DFT results

1. C1 Si3 Sn1 (space group Imm2): SG4 near-Fermi-level density of states (DOS, window half-width ≈ 0.4 eV) 0.135 states/eV per atom
2. As1 Ge1 La2 Ni2 (space group P-6m2), Ca substitutional on La, 1 in 8: r²SCAN near-Fermi-level density of states (DOS, window half-width ≈ 0.4 eV) 0.669 states/eV per atom
3. Co1 Fe6 Ge1 (space group P4/mmm), Ga substitutional on Co, 1 in 4: r²SCAN near-Fermi-level density of states (DOS, window half-width ≈ 0.4 eV) 0.573 states/eV per atom, spin polarization ratio near the Fermi energy -42.45 %, total magnetic moment per cell 68.4 μ_B, maximum local spin moment 2.826 μ_B
4. ordered Zr3In0.25Al0.75 (space group P4/mmm): r²SCAN near-Fermi-level density of states (DOS, window half-width ≈ 0.4 eV) 0.838 states/eV per atom
5. Mo1 S2 Ta1 Te2 (space group Pm), neutral Mo self-interstitial, 24-atom cell: rVV10 (remark: doubtful: the cells may differ in a second way, such as a distortion that only some of them made, so their differences needn't come from the stated change) near-Fermi-level density of states (DOS, window half-width ≈ 0.4 eV) 0.443 states/eV per atom
6. Pd4Ag5 (space group I4/mmm), Mg substituting for Ag (next to 6 Ag and 6 Pd), 1 in 15: GGA-PBEsol (remark: doubtful) near-Fermi-level density of states (DOS, window half-width ≈ 0.4 eV) 0.516 states/eV per atom
7. CaPd6Sn6 (space group C2/m), In substituting for Sn (site 2 of 3), 1 in 12: GGA-PBEsol near-Fermi-level density of states (DOS, window half-width ≈ 0.4 eV) 0.428 states/eV per atom
8. Au1 Ca2 Cu3 Ge4 (space group P-4m2): r2SCAN+SOC near-Fermi-level density of states (DOS, window half-width ≈ 0.4 eV) 0.359 states/eV per atom
9. Cu1 Ge1 Zr1 (space group P4/nmm), Ni substitutional on Cu, 1 in 8: HSE near-Fermi-level density of states (DOS, window half-width ≈ 0.4 eV) 0.323 states/eV per atom
10. Co12 Nb1 Ta1 W2 (space group Pmm2), neutral Co vacancy (site 2 of 8), 32-atom cell: r2SCAN+rVV10 near-Fermi-level density of states (DOS, window half-width ≈ 0.4 eV) 0.621 states/eV per atom, spin polarization ratio near the Fermi energy -19.75 %, total magnetic moment per cell 10.54 μ_B, maximum local spin moment 1.067 μ_B
11. Ag10 Al1 Au2 Sn3 (space group Pmm2), far pair: WC (remark: doubtful) near-Fermi-level density of states (DOS, window half-width ≈ 0.4 eV) 0.279 states/eV per atom
12. BaPt2Zn4 (space group P42/mnm): r2SCAN+D3(BJ) near-Fermi-level density of states (DOS, window half-width ≈ 0.4 eV) 0.267 states/eV per atom
13. Al3 Ni2 Pt1 (space group P4/mmm): HSE near-Fermi-level density of states (DOS, window half-width ≈ 0.4 eV) 0.298 states/eV per atom
14. Mo1 Nb1 Te8 V2 (space group Pmm2): BEEF-vdW near-Fermi-level density of states (DOS, window half-width ≈ 0.4 eV) 0.556 states/eV per atom, spin polarization ratio near the Fermi energy -5.48 %, maximum local spin moment 1.010 μ_B
15. Pt3 Te8 (space group R-3): r²SCAN near-Fermi-level density of states (DOS, window half-width ≈ 0.4 eV) 0.456 states/eV per atom
16. As3 La8 P1 Se4 (space group R-3m), Br substitutional on Se (site 1 of 2), 1 in 8: HSE near-Fermi-level density of states (DOS, window half-width ≈ 0.4 eV) 0.358 states/eV per atom